Computed values

Task: estimate the PET-OMat-S (machine-learned potential) result for Cd substituting for Ga (site 2 of 2) in Ga2AlB2P5 (Cm) (1 in 10).
Answer: substitutional energy 1.23 eV

Task: estimate the r2SCAN+SOC result for Pb substituting for Ga (next to 8 Ga and 4 Nb) in TiNbGa6 (P4/mmm) (1 in 24) (remark: doubtful: it includes the strain energy of another functional's geometry).
Answer: substitutional energy 2.35 eV

Q: What does r2SCAN give for Ni substituting for Cu (site 3 of 3) in Mg3IrCu2 (P-3m1) (1 in 12)?
A: The substitutional energy is 0.02 eV.

Q: What does PBEsol give for hydrogen incorporated on the oxygen sublattice (H_{O}) (site 1 of 4) in m-lanthanum vanadate (1/16 substitution)?
A: The substitutional energy is 4.60 eV.

Q: What does PET-OMAD-S (machine-learned potential) give for Sr substituting for Ca in CaPdCuZn (R3m) (1 in 8)?
A: The substitutional energy is 0.11 eV.

Task: estimate the r2SCAN result for magnesium incorporated on the silicon sublattice (MgSi) in MnP-type platinum silicide (1/16 substitution).
Answer: substitutional energy -0.94 eV

Q: What does r2SCAN give for aluminum incorporated on the silicon sublattice (AlSi) (site 3 of 8) in monoclinic Si8CGe7 (Pm) (1/16 substitution)?
A: The substitutional energy is 0.72 eV.

Task: estimate the HSE06 result for Au substituting for Pd in Pd3In7 (Im-3m) (1 in 12) (remark: doubtful).
Answer: substitutional energy 1.02 eV

Task: estimate the optPBE-vdW result for hafnium incorporated on the titanium sublattice (Hf_{Ti}) in rhombohedral Ti2VMo2 (R-3m) (1/14 substitution) (remark: doubtful: it includes the strain energy of another functional's geometry).
Answer: substitutional energy 0.39 eV

Task: estimate the r2SCAN+SOC result for indium incorporated on the platinum sublattice (InPt) in tetragonal diplatinum silicide (1/16 substitution).
Answer: substitutional energy 2.51 eV

Task: estimate the r2SCAN+SOC result for tungsten incorporated on the hafnium sublattice (WHf) (4-fold site) in tetragonal Hf3NbCN2 (I4mm) (1/15 substitution) (remark: doubtful: it includes the strain energy of another functional's geometry).
Answer: substitutional energy 1.82 eV

Task: estimate the r2SCAN+SOC result for niobium incorporated on the scandium sublattice (NbSc) in cubic Sc2Ir6B (Fm-3m) (1/8 substitution).
Answer: substitutional energy 0.25 eV

Q: What does r2SCAN give for bismuth incorporated on the zinc sublattice (BiZn) in monoclinic ZnN6 (C2) (1/6 substitution)?
A: The substitutional energy is 2.58 eV.

Task: estimate the r2SCAN result for cesium incorporated on the potassium sublattice (CsK) in tetragonal KAcCl4 (P4/mmm) (1/4 substitution).
Answer: substitutional energy 0.15 eV

Task: estimate the PBEsol result for molybdenum incorporated on the tin sublattice (MoSn) in fluorite-type PtSn2 (1/16 substitution) (remark: doubtful).
Answer: substitutional energy 1.88 eV

Q: What does SCAN+rVV10 give for tin incorporated on the arsenic sublattice (SnAs) (site 2 of 6) in monoclinic In4Ga3As6Sb (Cm) (1/18 substitution) (remark: doubtful: it includes the strain energy of another functional's geometry)?
A: The substitutional energy is 1.39 eV.

Q: What does AM05 give for indium incorporated on the silicon sublattice (InSi) (site 3 of 3) in beta′-Mg9Si5 (1/10 substitution) (remark: doubtful: it includes the strain energy of another functional's geometry)?
A: The substitutional energy is 0.43 eV.

Task: estimate the LDA result for antimony incorporated on the arsenic sublattice (SbAs) (site 4 of 4) in triclinic ordered AlP0.5As0.5 (P1) (1/8 substitution) (remark: doubtful: it includes the strain energy of another functional's geometry).
Answer: substitutional energy 1.03 eV

Task: estimate the LDA result for zinc incorporated on the gallium sublattice (ZnGa) in rhombohedral Sc4PdAu2Ga (R-3m) (1/4 substitution) (remark: doubtful: it includes the strain energy of another functional's geometry).
Answer: substitutional energy 0.56 eV

Q: What does SevenNet-l3i5 (machine-learned potential) give for thallium incorporated on the germanium sublattice (TlGe) (site 1 of 3) in orthorhombic barium digermanide (1/32 substitution)?
A: The substitutional energy is 0.63 eV.

Q: What does MACE-MPA-0 (machine-learned potential) give for Pd substituting for Ge (site 1 of 3) in IrGe4 (P3121) (1 in 24)?
A: The substitutional energy is -0.27 eV.

Q: What does MACE-MPA-0 (machine-learned potential) give for Au substituting for V in CV2 (P-3m1) (1 in 18)?
A: The substitutional energy is 2.28 eV.

Task: estimate the r2SCAN result for selenium incorporated on the phosphorus sublattice (SeP) in orthorhombic BaPd2PSb (Fmmm) (1/6 substitution).
Answer: substitutional energy -0.49 eV

Task: estimate the rev-vdW-DF2 result for zinc incorporated on the copper sublattice (ZnCu) in cubic RuCu3Al8 (Pm-3m) (1/6 substitution) (remark: doubtful: it includes the strain energy of another functional's geometry).
Answer: substitutional energy 0.45 eV

Task: estimate the MACE-MPA-0 (machine-learned potential) result for tin incorporated on the bismuth sublattice (SnBi) in trigonal LiGeBiTe3 (P3m1) (1/4 substitution).
Answer: substitutional energy -0.01 eV

Q: What does r2SCAN+rVV10 give for nitrogen incorporated on the sulfur sublattice (NS) (site 2 of 2) in rhombohedral CsScS2 (R3m) (1/14 substitution)?
A: The substitutional energy is 3.81 eV.

Q: What does r2SCAN give for Re substituting for Zr in rock-salt ZrN (Fm-3m) (1 in 16)?
A: The substitutional energy is 5.23 eV.

Task: estimate the LDA result for Ga substituting for Mg in MgCu2SiS4 (Pmn21) (1 in 4) (remark: doubtful: it includes the strain energy of another functional's geometry).
Answer: substitutional energy 2.35 eV

Q: What does r2SCAN give for gallium incorporated on the indium sublattice (GaIn) in pyrochlore indium disilicate (1/8 substitution)?
A: The substitutional energy is -0.26 eV.

Task: estimate the SevenNet-0 (machine-learned potential) result for silicon incorporated on the antimony sublattice (SiSb) (next to 4 In) in orthorhombic In3Ga3As4Sb2 (Pmm2) (1/4 substitution).
Answer: substitutional energy 0.66 eV

Q: What does r2SCAN+rVV10 give for titanium incorporated on the vanadium sublattice (Ti_{V}) in orthorhombic MgVO3 (Cmcm) (1/6 substitution)?
A: The substitutional energy is -1.78 eV.

Q: What does SevenNet-l3i5 (machine-learned potential) give for lead incorporated on the germanium sublattice (PbGe) (site 2 of 3) in tetragonal ordered Sn0.125Ge0.75Si0.125 (I-4) (1/24 substitution)?
A: The substitutional energy is 0.94 eV.